Simulation summary

RPBE predicts that one Ni adatom on strained Rh(111) (εxx = εyy = +1.5%) (remark: the same calculation in r2SCAN+rVV10 missed its lab check on metal adatoms) has an adsorption energy from the free atom (negative if bound) of -3.220 eV. a mean-field microkinetic model on r2SCAN+rVV10//rev-vdW-DF2 (worse than guessing on published processes) predicts that thermal ALD of ZrAl3 on Al-terminated D023-ZrAl3(110) from ZrCl4, then Al(N(CH3)2)3, then H2 (doses: 10 Pa for 2 s then 100 Pa for 10 s then 100 Pa for 10 s, with 5 s purges) (remark: this model missed its lab check; saturation is unsure, as dense layers rebuild the surface; the cycles deposit an excess of the co-reactant's metal, off the film's composition, with solid AlN favoured; the amount may depend on the film's assumed reach; the co-reactant alone keeps depositing its own metal) has a net Al growth per cycle (400 °C) of 190 atoms/nm² and a net Zr growth per cycle (400 °C) of 6.0 atoms/nm². r²SCAN gives Co on Zn's site in zinc-blende ZnS (space group F-43m) (in its lowest form at each charge) (remark: not checked against measurements) a lowest principal value of the elastic dipole (positive if it expands the crystal) (charge -1, Fermi level at the valence band top) of -2.9 eV, a middle principal value of the elastic dipole (positive if it expands the crystal) (charge -1, Fermi level at the valence band top) of -2.9 eV and a highest principal value of the elastic dipole (positive if it expands the crystal) (charge -1, Fermi level at the valence band top) of -1.1 eV. RPBE on rescaled r2SCAN geometries predicts that interstitial F diffusion in RuO2 (ruthenia) (space group P42/mnm) (remark: not checked against measurements; run without spin, though r2SCAN would give the crystal moments; an unconverged hop may be higher; a lower path may have been missed) has a migration barrier for diffusion along [001] (without zero-point energy) of 0.15 eV and a migration barrier for diffusion along [001] (with zero-point energy from r2SCAN) of 0.13 eV. transition-state theory on HSE06-D3(BJ)//r2SCAN+rVV10 with a ωB97M-V cluster correction predicts that the reaction N-Ti(NH2)2(NMe2)* + NH3 → N-Ti(NH2)3* + HNMe2 (co-reactant's ligand exchange; following N-H* + Ti(NMe2)4 → N-Ti(NMe2)3* + HNMe2 and then N-Ti(NMe2)3* + NH3 → N-Ti(NH2)(NMe2)2* + HNMe2 and then N-Ti(NH2)(NMe2)2* + NH3 → N-Ti(NH2)2(NMe2)* + HNMe2; the grafted Ti is bonded to one NH of the surface) on (0001) surface of β-Si3N4 covered with NH2 (6.0 nm⁻²) and NH (6.0 nm⁻²) (computational cell spanning 1.50 nm^2) (remark: r2SCAN+rVV10 missed its lab check on barriers) has a log10 of the rate constant of crossing the barrier in s⁻¹ (from the adsorbed state, 300 °C) of 4.7 and a log10 of the rate constant of crossing the barrier in s⁻¹ (from the adsorbed state, 400 °C) of 6.0. CCSD(T)//ωB97X-D3(BJ) predicts that the gas-phase dissociation SeMe(NEt2) → Se(NEt2) + CH3 (remark: not checked against measurements) has a bond dissociation energy at 0 K of 2.21 eV. r2SCAN on HSE06 geometries predicts that a substitutional C impurity at the O site complexed with a substitutional Sr impurity at the Hf site in HfZrO4 (hafnium zirconate) (space group Pc) (polar orthorhombic phase, Hf and Zr in alternate (001) planes, charge +1, spin 1/2, on the O site with 2 Hf and 2 Zr at a mean 2.19 Å, about C1 symmetry, nucleus: Zr with 7 O at 2.01 to 2.31 Å, 3.26 Å from the atom with the most spin) (remark: this charge is never the stable one; the isotropic part lacks core polarization; in a test radical the isotropic part was over 25% off the all-electron value) has an axial ⁹¹Zr hyperfine coupling b (A∥ = a + 2b) of -2.00 MHz. r²SCAN predicts that a Br interstitial defect in W (wolfram) (space group Pm-3n) (most favorable position, Br 5-fold coordinated by W) (remark: rough, from a coarse k-mesh) has a relaxation volume of 22.1 Å³. RPBE//r2SCAN+rVV10 predicts that the reaction Mg* + 2 F* → Mg vacancy + MgF2(g) at a top Mg atom (originally bonded to 3 O and 3 F) on fluorinated MgO(111), with 13.1 F per nm² (1.22 nm² cell) (remark: not checked against measurements) has a desorption energy of the etch product of 5.10 eV. ωB97M-V/C-PCM//B3LYP-D4 predicts that the wet-etch reaction in which liquid water breaks the Ge-Ge bond of germanium modeled as a GeH2(GeH3)-GeH3 cluster (in neat water with 6 additional explicit waters, direct route without adduct formation) (remark: this method missed its lab check) has a Gibbs energy of the reactant complex relative to the separated reactants (25 °C) of 36.5 kJ/mol, a Gibbs energy of the intermediate relative to the separated reactants (with the bond broken and a new group on the center, 25 °C) of 175.6 kJ/mol and a Gibbs energy of the product complex relative to the separated reactants (25 °C) of 53.2 kJ/mol. r²SCAN gives an extra Co atom in amorphous ZrSiO4 (charge 0, mean over cells) (remark: a learned potential made the glass; charge or spin leaves the guest in some cells) a Bader charge of Co (at the start of migration) of 0.54 e, a net spin moment (at the start of migration) of 1 μB, a distance from Co to its nearest atom (at the start of migration) of 1.89 Å and a strain energy of the glass (at the start of migration) of 1.05 eV. harmonic transition-state theory on optB88-vdW//rev-vdW-DF2 predicts that the reaction Al(CH3)2Cl* → Al(CH3)Cl* + CH3* on Al-terminated γ-TiAl(110) precovered with 3.7 CH3CH(CH3)O per nm² (1.37 nm² cell) (remark: the same calculation in rev-vdW-DF2 missed its lab check on clean surfaces' barriers; the layer rearranges into a higher form than its reference, and a lower one may exist; the search may have missed a lower arrangement of the layer; any barrier to entering the layer is left out; no saddle, as the path falls straight to the products; may be too fast, as any rise to the separated fragments isn't counted) has a log10 of the reaction probability per collision from the gas (300 °C, if the layer doesn't block it) of -4.3.